DFT results

[Bi(NH3)3(H2O)5]³⁺(aq) + NH3(aq) ⇌ [Bi(NH3)4(H2O)4]³⁺(aq) + H2O by ωB97M-V/SMD//B3LYP-D4 with no outer waters (remark: this method missed its lab check; the method's mean absolute error on like measurements is 9.3 log units) → log₁₀ K_bind (25 °C) 3.5, standard Gibbs energy of reaction (Δ_rG°) at 25 °C -19.9 kJ/mol
surface reaction CHC(O)CC(O)O_ads → CC(O)CC(O)O_ads + H_ads on single-crystal Ir(100) by harmonic transition-state theory on optB88-vdW//rev-vdW-DF2 (remark: the same calculation in rev-vdW-DF2 missed its lab check on barriers) → log10(k_1/s⁻¹), forward step, T = 200 °C 3.6, log10(k_1/s⁻¹), forward step, T = 300 °C 5.3, log10(k_1/s⁻¹), forward step, T = 400 °C 6.5, log10 k_b (s⁻¹ per site, unit coverages) at 300 °C 6.6
amorphous mixed oxide of indium, gallium and zinc in the atomic proportions 1:2:1, O atom (bonded to 2 Ga and 1 Zn; 3.11 Å from the defect) at an O vacancy with one H 3.5 Å away (charge -1; as H on metal; the missing O was bonded to 1 In and 2 Ga; the metals nearest to the vacant site are In at 1.5 Å, Ga at 1.7 Å, In at 2.6 Å, Ga at 2.9 Å and Ga at 3.2 Å) by DFT-r2SCAN (remark: such values missed their lab check; a learned potential made the glass; metals trap two of the electrons, and in HSE06 such forms are almost never as stable as charge +1) → C_Q (e²qQ/h) of ¹⁷O 4.05 MHz, asymmetry parameter of the nuclear quadrupole interaction 0.86
InAlP2 in P-4m2, Sr on In's site by DFT-HSE06 (remark: not checked against measurements) → full width at half maximum of the emission band at room temperature for electron capture at charge 0 0.30 eV